Computed values

PET-OMat-S (machine-learned potential) gives a neutral Cs-site vacancy (site 2 of 2) in CsC (P31m, #157) (36-atom supercell, C-rich conditions) a formation energy of 1.66 eV.
DFT-PBEsol gives YTaN2O(110) (Pmc2_1, #26) (film thickness 12.5 Å) a VBM depth below vacuum of 5.90 eV.
DFT-PBEsol predicts that Y2TaNbO8 (P2) (remark: doubtful) has a hole effective mass (harmonic mean over directions) of 1.761 m_e.
DFT-r2SCAN gives KNaSmNbO5(100) (P4/nmm, #129) (film thickness 5.6 Å) a magnetic moment of 0.56 μB/atom.
DFT-r2SCAN predicts that YGe3(110) (Cmcm, #63) (film thickness 3.9 Å) has an E_surf of 0.99 J/m2.
vdW-DF gives Cu2VSe4 (P-42m, #111) (remark: doubtful: it includes the strain energy of another functional's geometry) a heat of formation of -0.31 eV atom⁻¹.
DFT-PBEsol gives a (100) film of TaWO4 (thickness ≈ 8 Å, indexed as {001} in the underlying tetragonal cell, Nb substituted for the outermost Ta) a calculated energy band gap of 0.00 eV.
DFT-PBEsol predicts that a Se atom occupying a Te lattice site (next to 3 Cu and 1 Sn) in Cu2SnTe3 (Cm, #8) (substitution level 1/15) has an average DOS within approximately ±0.4 eV of the Fermi level of 0.239 states/eV per atom.
CAM-B3LYP gives KMg4Bi3 (R-3m) a calculated energy band gap of 2.85 eV.
vdW-DF-C09 gives the (010) surface of HfCoSi (Pnma) (9.5 Å film) (remark: doubtful: it includes the strain energy of another functional's geometry) an E_surf of 3.01 J/m2.
PET-MAD-S 1.6 (machine-learned potential) gives HfZr9Ga6O2 (P1, #1) (dopants far apart) an energy change ΔE on forming the pair from isolated defects of -0.214 eV.
DFT-PBEsol predicts that Ag3Cu3Al (R3m, #160) has an average DOS within approximately ±0.4 eV of the Fermi level of 0.283 states/eV per atom.